Computed values

| formula | symmetry | functional | orientationally averaged effective hole mass (harmonic average) [m_e] | G$_{VRH}$ [GPa] | Young's modulus (Voigt–Reuss–Hill average) [GPa] | Hill-averaged Poisson ratio |
|---|---|---|---|---|---|---|
| orthorhombic C$_{10}$H$_4$F$_2$O$_2$Se | Pnma | rVV10 | 4.195 | 5.21 | 13.98 | 0.340 |